formula; symmetry; case; functional; remark; result
YMn6Ge6; P6/mmm; (10-11) surface, 11.6 Å film; PBEsol; -; surface energy per unit area 1.84 J m-2
monoclinic NbZr2Te6; C2/m; two-dimensional crystal, 2 layers; LDA; -; DOS near E_F (about ±0.2 eV) 0.536 states/eV per atom
tetragonal Mo2W4VTa; P-4m2; -; LDA; -; DOS near E_F (about ±0.4 eV) 0.466 states/eV per atom
Ag4MnCoAl2S8; C2; -; PBEsol; -; enthalpy of formation -0.46 eV/atom
Hf3Ta2NbC6; P-1; neutral Nb-on-Hf antisite (site 1 of 2), 24-atom cell, from the pure elements; MS-B86bl; doubtful: it includes the strain energy of another functional's geometry; formation enthalpy 1.00 eV
Sb2AsS2; C2/m; W substituting for As, 1 in 6; r2SCAN+D3(BJ); -; "lattice parameter a 10.67 Å; unit-cell edge length b 3.922 Å; cell length c 12.38 Å; average distance from the dopant site to its 3 nearest neighbors 2.559 Å; ΔV_atom/V_atom -2.586 %"
scheelite-type BaWO4; I41/a; Ti substituting for Ba, 1 in 4; PBEsol; doubtful: differences from other cells or methods may come from unequal k-meshes, smearings or other settings; maximum atom-resolved spin moment 0.783 Bohr magnetons
rhombohedral CuCaF6; R-3; neutral interstitial hydrogen, 32-atom cell, from the pure elements; r²SCAN; -; formation enthalpy -2.90 eV